A Ga atom (bonded to 4 O; 2.50 Å from the defect) at interstitial H (charge -1; as a hydroxyl; nearest metals Ga at 2.5 Å, Ga at 2.5 Å, Ga at 2.5 Å, Zn at 2.6 Å and Ga at 3.2 Å) in Ga-Zn-O in the amorphous phase (Ga:Zn at. ratio 5:1) was studied in LAK on r2SCAN geometries (remark: such values missed their lab check; a learned potential made the glass; metals trap two of the electrons), where its ⁷¹Ga quadrupole coupling constant (C_Q) equals -23.4 MHz.